DFT results

formula; space group; theory; result
CaMnO2; Pmmn; r²SCAN+U; ΔEf -2.6 eV per atom
Ag2CuRhCl6; P1; DFT-HSE06; calculated band gap 2.2 eV
BaCa2CoF8; P2/m; r²SCAN+U; "average volume of barium atoms by Bader partitioning 22.4 Å3; average volume of calcium atoms by Bader partitioning 11.8 Å3; average volume of cobalt atoms by Bader partitioning 10.1 Å3; average volume of fluorine atoms by Bader partitioning 14.3 Å3"
Mo2Ni; I4/mmm; DFT-r2SCAN; "R(450 nm) 61 %; R(550 nm) 62 %; R(633 nm) 65 %; R(650 nm) 65 %"
YRh3; P63/mmc; DFT-r2SCAN; "hyperbolic bandwidth 0.00 eV; mean imaginary part of the interband dielectric function from 800 to 2500 nm 57"
Sc4Pd3; R-3m; DFT-r2SCAN; "electron occupation of the 3d subshell per scandium atom 1.7; band center ε_3d − EF of occupied Sc states -2.11 eV; electron occupation of the 4d subshell per palladium atom 9.3; band center ε_4d − EF of occupied Pd states -3.91 eV"
RbYBe2Cl8; R-3; r²SCAN+rVV10; "Be–Cl nearest-neighbor distance 1.93 angstrom; Y–Cl nearest-neighbor distance 2.65 angstrom; Rb–Cl nearest-neighbor distance 3.55 angstrom"
FePt12Al3; P4/mmm; DFT-r2SCAN; "modulus of elasticity in shear 95.4 GPa; Young's modulus 254 GPa; Poisson's ratio σ 0.33; density ρ 17.5 g/cm³; K 249 GPa; elastic anisotropy (universal index) 0.36"